Within r2SCAN+rVV10, one N2 molecule in a-Ga2O3 (static geometry at the minimum-energy site of one simulation cell, centre 2.12 Å from the closest atom of the guest-free glass, closest contact N···O = 2.47 Å) (remark: a learned potential made the glass) is found to have a highest harmonic frequency of the guest (host atoms fixed) of 2470 1/cm, a 2nd highest guest harmonic frequency in the frozen-host approximation of 290 1/cm, a 3rd highest harmonic frequency of the guest (host atoms fixed) of 250 1/cm, a 4th highest harmonic frequency of the guest (host atoms fixed) of 240 1/cm, a 5th highest harmonic frequency of the guest (host atoms fixed) of 170 1/cm and a 6th highest harmonic frequency of the guest (host atoms fixed) of 130 1/cm.
Within DFT-PBEsol, the band of the antisymmetric N-C stretch of CH3 bonded to N (mixed with the bend of OH bonded to two Al; rock of CH3 bonded to N; one mode per cell) at the reacting site before the step O-H* + O-SiMe2(NMe2)* → (O)2SiMe2* + HNMe2 (earlier: SiMe2(NMe2)2 binds at O-H and loses NMe2 as HNMe2) on hydroxylated α-Al2O3(0001) (15.3 bridging OH/nm²) (cell area 1.4 nm²) (remark: not checked against measurements; rough, from few k-points) is found to have an in-plane IR intensity per cell (x + y) of 180 km/mol.
one Re atom on free-standing monolayer 1H-WSe2 with a vacancy of one W and all its six Se neighbours (where it lands) was studied in r2SCAN+rVV10, where its q_Bader(Re) equals -0.12 e, its local magnetic moment on the Re atom from Hirshfeld partitioning equals 1.98 μ_B, its total magnetisation equals 1 μ_B and its distance of closest approach between Re and W atoms equals 2.94 Å.
Within HISS, C_{O}–H_{i} in HfZrO4 in No. 7 (at an O site coordinated by 1 Hf and 2 Zr (mean distance 2.11 Å), magnetic moment 0 μB in charge state +3 and 1 μB in charge state +2, metastable configuration in charge state +2) (remark: it has rearranged away from the named sites; one charge is never the lowest (negative U); the carrier changes its orbital on the way; such barriers missed their lab check, and real ones can be far lower) is found to have a Marcus-theory energy barrier to electron capture, initial charge +3 of 0.00 eV.
Within DFT-PBEsol, N diffusion along the Σ5 (001) twist grain boundary in bcc Mo (remark: the same calculation in r2SCAN missed its lab check) is found to have a substitutional nitrogen energy relative to the most stable nitrogen state there of 1.91 eV and a relative energy of interstitial N, referenced to the most stable N state there of 0.00 eV.
An O atom (neighbours Zn at 1.85 Å (which has 3 O), Zn at 1.94 Å (4 O), Zn at 1.99 Å (5 O), Zn at 2.48 Å (5 O)) in amorphous Ga-Zn oxide (Ga:Zn = 1:2) (defect-free, quenched sample 4) was studied in HSE06 ΔSCF on r2SCAN geometries (remark: not checked against measurements; a learned potential made the glass), where its O 1s BE shift vs. mean O BE of the defect-free film equals -0.23 eV.
An H atom (of a hydroxyl; nearest O at 0.996 and 1.77 Å; its O has Ga at 1.86 Å (which has 5 O), In at 2.24 Å (6 O)) at interstitial H (charge +1; as a hydroxyl; nearest metals Ga at 2.4 Å, In at 2.6 Å, In at 2.8 Å, In at 2.9 Å and Zn at 3.2 Å) in amorphous multicomponent oxide with In, Ga and Zn cations in a mole ratio of 10:1:1 was studied in HSE06 on r2SCAN geometries (remark: such values missed their lab check, which had only other elements; a learned potential made the glass; includes a lasting rearrangement of the glass), where its ²H quadrupole coupling C_Q (eQV_zz/h) equals 0.202 MHz and its quadrupolar asymmetry equals 0.07.
Ir_2 cluster on the hydroxylated (-111) surface of monoclinic HfO2 with 2.3 nm⁻² terminal OH and 2.3 nm⁻² bridging OH (most stable isomer identified, with any surface reaction) was studied in DFT-PBEsol (remark: the same calculation in r2SCAN+rVV10 missed its lab check; it reacts with the surface, and a lower structure may well be missing), where its binding energy per atom relative to isolated adatoms (positive = bound) equals 0.50 eV.